With PBE, we obtain for Ge at the Si position (Ge_Si) in MoNiSi (space group F4̄3m) (1 in 8) a unit-cell edge length a of 5.616 angstrom, a mean distance between the dopant and its 4 nearest neighbours of 2.470 angstrom and a relative variation of the volume per atom of 0.630 %.

With PBE, we obtain for P at the Ge position (P_Ge) in SiGe (space group Imm2) (under -1.2% of biaxial strain in the (110) plane, 1 in 16) a unit-cell edge length a of 3.921 angstrom, a unit-cell parameter b of 3.987 angstrom, a length of lattice vector c of 5.545 angstrom, a mean distance between the dopant and its 4 nearest neighbours of 2.359 angstrom and a relative variation of the volume per atom of -0.086 %.

Calculations on ZrSiC₂ (space group R3m) with r2SCAN yield a unit-cell edge length a of 3.308 angstrom and a length of lattice vector c of 16.90 angstrom.

Calculations on HfSnGe2O8 (space group Cmm2) with r2SCAN yield a unit-cell edge length a of 6.488 angstrom, a unit-cell parameter b of 6.527 angstrom and a length of lattice vector c of 6.113 angstrom.

With PBE, we obtain for tantalum(IV) carbide (space group P6₃/mmc) a unit-cell edge length a of 3.710 angstrom, a length of lattice vector c of 4.418 angstrom, a crystallographic density Dx of 12.17 g/cm³, a mean nearest-neighbour distance of 2.142 angstrom and a shortest interatomic distance d_min of 2.142 angstrom. In experiments on TaC (NaCl type, Fm-3m), the density is 14.53 g/cm³ (theoretical density).

With PBEsol, we obtain for ZrHfO₄ (space group P4̄m2) (under +1% of biaxial strain in the (001) plane) a unit-cell edge length a of 3.605 angstrom and a length of lattice vector c of 5.134 angstrom.

With PBE, we obtain for N at the O position (N_O) (site 2 of 3) in MgZn₂O₃ (space group Cmc2₁) (16.7% N) a unit-cell edge length a of 3.252 angstrom, a unit-cell parameter b of 17.27 angstrom, a length of lattice vector c of 5.260 angstrom, a mean distance between the dopant and its 4 nearest neighbours of 2.011 angstrom and a relative variation of the volume per atom of 0.279 %.

Calculations on InGaAs2 (space group P3m1) with PBE yield a unit-cell edge length a of 4.211 angstrom, a length of lattice vector c of 6.953 angstrom, a crystallographic density Dx of 5.200 g/cm³, a mean nearest-neighbour distance of 2.543 angstrom and a shortest interatomic distance d_min of 2.496 angstrom.